Computed values

With hybrid DFT (HSE06), we obtain for substitutional iron on the nickel site in NiHfP [P6̄m2] (1 in 12) an electronic density of states near the Fermi level (within about 0.4 eV) of 0.349 states/eV per atom. With DFT-LDA, we obtain for CuI₃ [P1̄] an electronic density of states near the Fermi level (within about 0.4 eV) of 0.634 states/eV per atom.